tetragonal RhIr$_{3}$ [I4/mmm], (100) surface plane, 3.8 Å slab; MACE-MPA-0 (machine-learned potential); surface energy 2.56 J m⁻²
tetragonal MoNb$_{7}$ [I4/mmm], (100) surface plane, 9.2 Å slab; r2SCAN meta-GGA; surface energy 2.29 J m⁻²
tetragonal Co$_{4}$Fe [I4/m], (100) surface plane, 9.4 Å slab; WC (remark: doubtful: it includes the strain energy of another functional's geometry); surface energy 3.14 J m⁻²
U2W [I4/mmm], (100) surface, 8.5 Å film; r2SCAN meta-GGA; surface energy 2.31 J m⁻²
hexagonal PbKP [P6$_{3}$mc], (11$\bar{2}$0) surface plane, 6.2 Å slab; DFT (PBEsol); surface energy 0.42 J m⁻²
rhombohedral ordered Mg$_{0.25}$Cd$_{0.25}$Zn$_{0.5}$Te [R3m], (11$\bar{2}$0) surface plane, 11.0 Å slab; r2SCAN+D3(BJ)-ATM (remark: doubtful: it includes the strain energy of another functional's geometry); surface energy 0.38 J m⁻²
rhombohedral AlAg$_{6}$ [R$\bar{3}$], (0001) surface plane, 4.7 Å slab; DFT (PBEsol); surface energy 0.99 J m⁻²
cubic Ru$_{2}$ZrSc [Fm$\bar{3}$m], (110) surface plane, 9.0 Å slab; WC (remark: doubtful: it includes the strain energy of another functional's geometry); surface energy 2.36 J m⁻²
monoclinic Ga$_{3}$NPSb [Cm], (010) surface plane, 7.5 Å slab; HSE06 hybrid DFT (remark: doubtful: it includes the strain energy of another functional's geometry); surface energy 0.42 J m⁻²
monoclinic ordered Ga$_{0.4}$Al$_{0.6}$N [C2/m], (010) surface plane, 8.2 Å slab; DFT (PBEsol); surface energy 1.32 J m⁻²
orthorhombic ordered Sn$_{0.5}$Ge$_{0.5}$O$_{2}$ [Pmmm], (100) surface plane, 7.6 Å slab; HSE06 hybrid DFT; surface energy 1.85 J m⁻²
AgAl [Fd-3m], (001) surface, 10.0 Å film; LDA (VWN) (remark: doubtful: it includes the strain energy of another functional's geometry); surface energy 1.29 J m⁻²